DFT results

Formula, Symmetry, System, Functional, Electronic density of states near the Fermi level (within about 0.4 eV) [states/eV per atom]
BaZn3Ga, I4mm, "neutral missing gallium atom, 25-atom cell", LDA, 0.486